compound	system	functional	remark	+2/+1 CTL referenced to the 4H-SiC VBM [eV]	+1/0 CTL referenced to the 4H-SiC VBM [eV]
Si vacancy near the interface of SiO2 on the (0001) and (000-1) faces of 4H-SiC	0.7 Å into the 4H-SiC from interface 1, the Si face, (0001), of 4H-SiC against SiO2, at a site bonded to 3 C + 1 O	HISS	one site in one model; the defect moves or rebonds away from this site; includes a wider rearrangement of the stack; the same calculation in HSE06 missed its lab check	1.38	2.69